Simulation summary

[harmonic transition-state theory on r2SCAN+rVV10//rev-vdW-DF2] reaction AlH2(EtCp)* → AlH2* + (EtCp)* on Al/Ir-terminated IrAl(110) (remark: the same calculation in rev-vdW-DF2 missed its lab check on barriers; the path may rise further; only an estimate, as no saddle converged): log10 of the fraction of gas-phase collisions with the surface that lead to reaction at 300 °C = 0.0
[B3LYP-D4/C-PCM] the aqueous cleavage of the Si-Cl bond of Si(OSiH3)3-Cl (a cluster model of SiO2 with leftover Cl) by HF, 3 further explicit waters, etchant at 1 mol/L, direct path with no adduct (remark: this method missed its lab check): Gibbs free energy increase at 25 °C between the two points that define the ωB97M-V barrier = 64.1 kJ/mol